| Crystal | Symmetry | System | Method | Remark | Net magnetic moment [μB/atom] |
|---|---|---|---|---|---|
| Co3PtPd | R3m | (11-20) slab, 6.6 Å film | optPBE-vdW | - | 1.2 |
| Co3Pt4Ni2 | C2/m | (001) slab, 15.0 Å film | DFT-r2SCAN | - | 1.1 |
| Mg3VRh4 | P4/mmm | (110) slab, 4.3 Å film | PBEsol+SOC | - | 0.0 |
| MnCoNiSe3 | P2_1/m | freestanding sheet, 2 layers | r2SCAN+rVV10 | doubtful | 0.7 |
| Ti3Pd2 | P4/mmm | (110) surface, 8.0 Å film | DFT-PBEsol | doubtful: two programs disagree under PBEsol | 0.0 |
| La2FeCoO6 | R-3 | - | DFT-PBEsol | - | 0.5 |
| V3Mo | - | (100) film, about 9 Å thick ({100} on the underlying cubic axes), with Cr for the outermost V | DFT-PBEsol | - | 0.5 |
| WCr2 | I4/mmm | (001) slab, 8.8 Å film | DFT-r2SCAN | - | 0.9 |
| Ti6WCo5 | Immm | - | DFT-r2SCAN | - | 0.3 |
| vanadium diselenide | P-6m2 | - | optB88-vdW | - | 0.3 |
| Zr5RuFe4 | P4/mmm | (110) slab, 8.9 Å film | MS0 | - | 0.2 |
| potassium manganese chloride | P4/mbm | - | TPSS | not the ground state | 1.0 |
| FeB | Pnma | (001) surface, 5.9 Å film | WC | - | 0.8 |
| FeCoAl2 | - | (110) slab, about 8 Å thick, with Ir for the outermost Co | DFT-r2SCAN | doubtful | 0.5 |
| Ca3RuFe2O9 | P-3m1 | - | DFT-PBEsol | - | 0.6 |
| barium | - | (0001) slab, about 14 Å thick, with Eu for the outermost Ba | HSE12 | - | 3.9 |